First-principles data

formula & space group & case & functional & average outward displacement of the defect's nearest neighbors [Å] & largest displacement magnitude among host-lattice atoms [Å] \\
\hline
ScZrRu$_2$ & Fm$\bar{3}$m & neutral ruthenium-on-zirconium antisite, supercell size: 32 atoms & r2SCAN & -0.062 & 0.062 \\